Calculated properties

* β-silicon nitride (#176), substitutional Cr on the Si site, charge +1, spin 1/2, about Cs symmetry, nucleus: Si with 4 N at 1.72 to 1.77 Å, 3.06 Å from the atom with the most spin: r2SCAN on HSE06 geometries integrated spin magnetization in the atom's Voronoi volume 0.004 electrons
* diamond cubic silicon (#227), Sn–Fe complex (Sn_{Si}–Feᵢ), charge +1, spin 3/2, about C2v symmetry, nucleus: Si with 4 Si at 2.35 to 2.36 Å, 4.77 Å from the atom with the most spin, mean of 2 alike: DD-PBE0 on HSE06 geometries integrated spin magnetization in the atom's Voronoi volume 0.001 electrons
* monoclinic hafnia (#14), C at an interstitial site, charge +1, spin 1/2, about C1 symmetry, nucleus: Hf with 7 O at 2.07 to 2.22 Å and 1 C at 2.39 Å, 2.39 Å from the atom with the most spin: r2SCAN on HSE06 geometries integrated spin magnetization in the atom's Voronoi volume 0.077 electrons
* 4H-silicon carbide, substitutional Cr on the Si site, 4H polytype, charge +1, spin 1/2, on the hexagonal site of Si, about C1 symmetry, nucleus: Si with 4 C at 1.88 to 1.90 Å, 3.1 Å from the atom with the most spin, mean of 2 alike: PBEsol on HSE06 geometries integrated spin magnetization in the atom's Voronoi volume 0.014 electrons
* low quartz (silica), Ge–F complex (Ge_{Si}–Fᵢ), charge 0, spin 1/2, about C1 symmetry, nucleus: Si with 4 O at 1.60 to 1.67 Å, 1.67 Å from the atom with the most spin: PBEsol on HSE06 geometries (remark: HSE06, which gave the structure, may spread the hole too far) integrated spin magnetization in the atom's Voronoi volume -0.003 electrons